DFT results

We ran transition-state theory on optB88-vdW//r²SCAN+rVV10 on the reaction MoO2Cl2 → MoOCl2* + O* at a full inhibitor layer of butylphosphonic acid (bound by BuPO3H2 → PC4H10O3* + ½ H2; 5.7 per nm²) on bare ruthenium(0001) (surface cell area 1.57 nm², p = 10 Pa) (remark: not checked against measurements; a higher saddle may lie on the way; an inhibitor lifts off the surface, over an unknown barrier; from a constrained structure, not a true saddle; includes a rearrangement of the surface; other bonds change too; the adsorbed precursor is ionized, so this holds only at about one per cell; the inhibitors move aside, over an unknown barrier; the product can fall back, so it assumes a further step that takes 1 s; the reference layer relaxed to a lower form; the top may be a constrained point on the way into the layer; with estimated vibrations) and found that its log10 of the net rate per site in s⁻¹, ignoring competing reactions (250 °C) is -11.2.
When the reaction C4H4N* + H2 → pyrrole + H* at a full inhibitor layer of pyrrole (bound by pyrrole → C4H4N* + ½ H2; 3.9 per nm²) on bare TiN(100) surface (surface cell area 1.78 nm², p = 10 Pa) is calculated with transition-state theory on optB88-vdW//r²SCAN+rVV10 (remark: r2SCAN+rVV10 missed its lab check on layers' densities and losses; a lower path may exist; includes a rearrangement of the surface), the log10 of the net rate per site in s⁻¹, ignoring competing reactions (150 °C) is -8.0, the log10 of the net rate per site in s⁻¹, ignoring competing reactions (250 °C) is -6.0, the log10 of the net rate per site in s⁻¹, ignoring competing reactions (350 °C) is -4.6 and the log10 of the net rate per site in s⁻¹, ignoring competing reactions (450 °C) is -3.6.
When the reaction O-H* + HfCl4 → O-HfCl3* + HCl at a full inhibitor layer of methanethiol (bound by MeSH + OH* → CH3S* + H2O; 3.3 per nm²) on amorphous HfO2 surface bearing 6.7 OH groups per nm² (surface cell area 1.19 nm²) is calculated with r²SCAN+rVV10 (remark: not checked against measurements; one patch of a glass that a learned potential made), the transition-state energy (relative to the separated reactants) is -1.07 eV, the activation barrier (from the adsorbed state) is 0.48 eV, the shift of the transition-state energy by the inhibitor (inhibited less uninhibited surface, each at its best site) is 0.57 eV, the reaction energy (from the separated reactants to the adsorbed products) is -1.52 eV and the reaction energy (from the separated reactants to the separated products) is -1.06 eV.
We ran transition-state theory on ωB97M-V//r²SCAN+rVV10 on MoO2Cl2 adsorbed on a full inhibitor layer of (dimethylamino)dimethyl(octyl)silane (bound by SiMe2(nOct)(NMe2) + H* → SiC10H23* + C2H7N; 2.8 per nm²) on amorphous SiO2 surface bearing 4.1 OH groups per nm² (surface cell area 1.45 nm², p = 10 Pa) (remark: not checked against measurements; one patch of a glass that a learned potential made; the slab has a lower form; with estimated vibrations) and found that its log10 of the equilibrium fractional coverage by the intact molecule, ignoring reactions (400 °C) is -7.9.
We ran r²SCAN+rVV10 on the reaction Mo(NtBu)2(NMe2)2 → Mo(NtBu)(NMe2)2* + NtBu* (Mo(NtBu)2(NMe2)2 = bis(tert-butylimido)bis(dimethylamido)molybdenum) at a full inhibitor layer of butanethiol (bound by BuSH → C4H9S* + ½ H2; 6.1 per nm²), less one molecule per cell, on bare W(110) (1.48 nm² cell) (remark: not checked against measurements; a surface atom is drawn up, over an unknown barrier; from a constrained structure, not a true saddle; its electronic state is in doubt; the reference layer relaxed to a lower form) and found that its transition-state energy (relative to the separated reactants) is 6.85 eV, its activation barrier (from the adsorbed state) is 7.61 eV and its shift of the transition-state energy by the inhibitor (inhibited less uninhibited surface, each at its best site) is 12.02 eV.
When bis(ethylcyclopentadienyl)ruthenium adsorbed on a full inhibitor layer of aniline (bound by aniline → aniline*; 0.9 per nm²) on Al2O3 (amorphous, 7.2 surface F per nm²) (surface cell area 1.11 nm²) is calculated with transition-state theory on ωB97M-V//r²SCAN+rVV10 (remark: not checked against measurements; one patch of a glass that a learned potential made; the slab has a lower form; with estimated vibrations), the Arrhenius activation energy of molecular desorption (250 °C) is 0.87 eV, the log10 of the rate constant of molecular desorption in s⁻¹ (150 °C) is 7.9, the log10 of the rate constant of molecular desorption in s⁻¹ (250 °C) is 9.9 and the log10 of the rate constant of molecular desorption in s⁻¹ (350 °C) is 11.2.
When (cyclopentadienyl)tris(dimethylamido)hafnium adsorbed on a full inhibitor layer of thiophene (bound by thiophene → C4H3S* + ½ H2; 4.7 per nm²) on bare copper(111) (surface cell area 1.48 nm²) is calculated with optB88-vdW//r²SCAN+rVV10 (remark: not checked against measurements), the molecular adsorption energy (negative if bound) is -0.83 eV.
We ran optB88-vdW//r²SCAN+rVV10 on the reaction N-H* + Ru(tmm)(CO)3 → N-Ru(CO)3(tmm·H)* (Ru(tmm)(CO)3 = tricarbonyl(trimethylenemethane)ruthenium) at a full inhibitor layer of 1,2-ethanedithiol (bound by ethanedithiol + NH2* → C2H5S2* + NH3; 3.4 per nm²), less one molecule per cell, on amorphous Si3N4 with 4.3 NH2 and 4.3 NH per 100 Å² of surface (surface cell area 1.16 nm²) (remark: not checked against measurements; from a constrained structure, not a true saddle; its edge-sharing tetrahedra may be unusually reactive; one patch of a glass that a learned potential made; the reference layer relaxed to a lower form; the slab has a lower form; the true top may be higher) and found that its transition-state energy (relative to the separated reactants) is 0.37 eV and its shift of the transition-state energy by the inhibitor (inhibited less uninhibited surface, each at its best site) is 0.24 eV.